First-principles data

| crystal | space group | system | method | result |
|---|---|---|---|---|
| SnZr2 | I4/mcm, tetragonal | - | OFR2 | energy of formation -0.49 eV/atom |
| In4AlP4Sb | Imm2 | +3% biaxial strain in the (001) plane, other dimensions held | PET-MAD-S 1.6 (machine-learned potential) | energy relative to the unstrained cell 19.29 meV/atom; mean in-plane stress, positive in tension 3.723 GPa |